NaCuSi(101) surface [#62] was studied in r2SCAN, where its E_vac − EF equals 2.27 eV. Within PBEsol, PaAu2Sn(111) surface [#225] is found to have an E_vac − EF of 4.64 eV. Pt4IrSe4(10-2) surface [#14] was studied in r2SCAN, where its E_vac − EF equals 5.30 eV. The (110) surface of Co2MnAl [Fm-3m] was studied in r2SCAN, where its E_vac − EF equals 4.73 eV. AuBe2(11-22) surface [#194] was studied in r2SCAN, where its E_vac − EF equals 5.05 eV. ThMg2Bi2(10-10) surface [#164] was studied in r2SCAN, where its E_vac − EF equals 3.85 eV. Within r2SCAN, rocksalt SnAs(110) surface is found to have an E_vac − EF of 4.61 eV. BiP(001) surface [#12] was studied in PBEsol, where its E_vac − EF equals 4.16 eV.